- amorphous indium gallium zinc oxide with an atomic ratio of In:Ga:Zn = 10:1:1, In atom (bonded to 6 O; 3.49 Å from the defect) at interstitial H (charge -1; as a hydroxyl; nearest metals Ga at 2.5 Å, In at 2.7 Å, In at 2.9 Å, In at 2.9 Å and In at 2.9 Å): r2SCAN (remark: not checked against measurements; a learned potential made the glass; metals trap two of the electrons, and in HSE06 such forms are almost never as stable as charge +1; without the cell's charged background, about 0.2 eV higher per unit of positive charge; with the core hole its sign may differ) In 1s binding energy shift in the initial-state approximation, relative to the In mean in the pristine film -0.40 eV, initial-state indium 1s core-electron binding energy minus that of the same atom without the defect 0.16 eV
- unsupported (110) thin film of fluorite-structured CeO2 (Fm-3m) with 8 cation layers, double-sided HCl adsorption, 2 per side per 42 Å² cell: r2SCAN+rVV10 (remark: not checked against measurements; sensitive to the arrangement of H) interlayer spacing between cation layers 1 and 2 (numbered from the surface with the higher vacuum level) 1.851 Å, interlayer spacing between cation layers 2 and 3 (numbered from the surface with the higher vacuum level) 1.940 Å, interlayer spacing between cation layers 3 and 4 (numbered from the surface with the higher vacuum level) 1.914 Å, interlayer spacing between cation layers 4 and 5 (numbered from the surface with the higher vacuum level) 1.923 Å, interlayer spacing between cation layers 5 and 6 (numbered from the surface with the higher vacuum level) 1.914 Å, interlayer spacing between cation layers 6 and 7 (numbered from the surface with the higher vacuum level) 1.939 Å
- hafnon (hafnium(IV) silicate), Si–Si complex (Si_Hf–Si_Hf), q = +1, S = 1/2, approximately C1 symmetry: HSE06 N↑ − N↓ summed over all Hf atoms -0.01 electrons, N↑ − N↓ summed over all O atoms 1.01 electrons, N↑ − N↓ summed over all Si atoms -0.01 electrons
- an O vacancy with added N near the interface of SiO2 on GaN(1-100), 0.7 Å into the amorphous SiO2 from interface 1: HSE06 (remark: one site in one model; shallow levels aren't counted; the defect moves or rebonds away from this site; includes a wider rearrangement of the stack) q(E_F = E_VBM), GaN 2 e, thermodynamically stable charge state at E_F = E_CBM in GaN -1 e
- o-hafnium(IV) oxide in #29, Ti–F complex (Ti_Hf–F_O), charge +2, spin 1/2, on the O site with 3 Hf at a mean 2.10 Å, about C1 symmetry, nucleus: Hf with 7 O at 2.02 to 2.33 Å, 2.33 Å from the atom with the most spin: DD-PBE0 on HSE06 geometries (remark: hardly checked against measurements for such a metal; the electron may be partly the host's own; the isotropic part lacks core polarization) ¹⁷⁷Hf Fermi contact hyperfine interaction -6.79 MHz, dipolar ¹⁷⁷Hf hyperfine coupling constant T (A∥ = a_iso + 2T) 0.37 MHz
- conversion of adsorbed N2O to adsorbed NO plus adsorbed nitrogen on Ru(0001) covered beforehand by 1.3 COD per nm², 1.59 nm² cell, cod: 1,5-cyclooctadiene: harmonic transition-state theory on r2SCAN+rVV10//rev-vdW-DF2 (remark: the same calculation in rev-vdW-DF2 missed its lab check on clean surfaces' barriers) log10 of the forward rate constant in s⁻¹ at 200 °C 11.5, log10 of the forward rate constant in s⁻¹ at 300 °C 11.7, log10 of the forward rate constant in s⁻¹ at 400 °C 11.9, base-10 logarithm of the per-site reverse rate constant in s⁻¹ at 300 °C and unit coverages -7.8, base-10 logarithm of the reaction probability per incident gas molecule at 300 °C, if not blocked by the layer 0.0
- Al3Os2 in #139, unsupported nanowire of diameter 0.63 nm with its axis along [100], made, Al4Os3 per period, 7 atoms in total: r2SCAN (remark: magnetic here, unlike the bulk, perhaps spuriously; functionals differ widely on its moments; another spin state competes) max. site magnetic moment 0.43 Bohr magnetons, minimum local magnetic moment (negative if antiparallel to the largest) -0.10 Bohr magnetons, Σμ_i over all atoms in the 7-atom cell 0.61 Bohr magnetons
- gas-phase reaction NiCl2(NCMe) → NiCl2 + MeCN, NCMe: acetonitrile: a collision-limit estimate on r2SCAN-D4//PBE0-D3(BJ) (remark: not checked against measurements) common logarithm of an upper bound on the high-pressure-limit rate constant in s⁻¹ at 200 °C 5.8, common logarithm of an upper bound on the high-pressure-limit rate constant in s⁻¹ at 300 °C 7.5, common logarithm of an upper bound on the high-pressure-limit rate constant in s⁻¹ at 400 °C 8.8
- amorphous InGaZnO4 with 6.9 OH per nm², gain peak (mostly the antisymmetric C-H stretch of CH3 bonded to C) in the infrared difference spectrum (after less before, reacting groups only, field normal to the surface, 20 cm-1 line width) of the step O-H* + ZnEt2 → O-ZnEt* + C2H6, 1.2 nm² cell: r2SCAN+rVV10 (remark: such values missed their lab check in r2SCAN+rVV10; one small patch, and a learned potential made the glass; noisy force constants; the product may have lower forms) harmonic wavenumber 3053 cm⁻¹
- amorphous In-Ga-Zn oxide (In:Ga:Zn = 5:1:6), O atom (of a hydroxyl; neighbours In at 2.18 Å (which has 5 O), In at 2.22 Å (6 O), In at 2.55 Å (6 O); H at 0.971 Å; 0.97 Å from the defect) at interstitial H (charge +1; as a hydroxyl; nearest metals In at 2.6 Å, In at 2.7 Å, In at 2.7 Å, Zn at 2.9 Å and Ga at 2.9 Å): LAK on r2SCAN geometries (remark: such values missed their lab check; a learned potential made the glass; includes a lasting rearrangement of the glass) C_Q (e²qQ/h) of ¹⁷O -6.25 MHz, quadrupolar asymmetry parameter η_Q 0.59
- gaseous Te(CF3)Cl, name: chloro(trifluoromethyl)tellurium: binary-encounter-Bethe (BEB) theory on G0W0 levels//ωB97X-D3(BJ) (remark: this method missed its lab check) maximum of the total ionization cross section σ_ion(E) for electron collisions 12.8 Å²
- one Ne atom on free-standing monolayer 1H-WS2 with a vacancy of one W and three of its S neighbours (cut from the upper face): r2SCAN+rVV10 (remark: the defect has reconstructed, with an atom moved to another site) zero-point vibrational energy (ZPVE) correction at the penetration transition state, referenced to the free gas 0.035 eV